Computed values

Task: estimate the PET-OMat-S (machine-learned potential) result for orthorhombic Ni2GaSb (#31).
Answer: K_0 98 GPa

Task: estimate the DFT (r2SCAN) result for a (0001)-oriented hexagonal Cu3Sn surface (#194) (6.4 Å thick layer).
Answer: mean nearest-neighbor separation 2.620 Å, slab thickness between the outermost nuclei 4.796 Å and shortest interatomic distance d_min 2.573 Å

Task: estimate the vdW-DF result for a 2D sheet of rhombohedral WS2 (4-layer).
Answer: CBM effective mass 0.34 m_0

Q: What does DFT (LDA) give for a 2D sheet of rhombohedral CaNiPI (#160) (number of layers: 1)?
A: The density of electronic states g(E) within roughly 0.2 eV on either side of the Fermi level is 0.784 states/eV per atom.

Task: estimate the hybrid DFT (HSE06) result for a (001)-oriented monoclinic ordered Ge0.5Si0.5O2 surface (#14) (9.4 Å thick layer).
Answer: theoretical minimum direct band gap 4.368 eV

Task: estimate the rev-vdW-DF2 result for a sheet of 2H-WTe2 (P63/mmc) (4 layers).
Answer: CBM effective mass 0.44 m_0

Q: What does DFT-PBEsol give for a (110)-oriented monoclinic LiAsSe2 surface (#12) (5.4 Å thick layer)?
A: The mean nearest-neighbor separation is 2.424 Å, the slab thickness between the outermost nuclei is 3.055 Å and the shortest interatomic distance d_min is 2.340 Å.

Q: What does DFT (r2SCAN) give for neutral interstitial oxygen (O_i) in AlB2-type YB2 (24-atom supercell, Y-rich conditions)?
A: The energy of formation is -2.33 eV.